{"compound": "rhombohedral MgYPd4Sn2", "space_group": "#166", "method": "DFT-PBEsol", "D(E) averaged from about 0.2 eV below to about 0.2 eV above EF [states/eV per atom]": 0.407}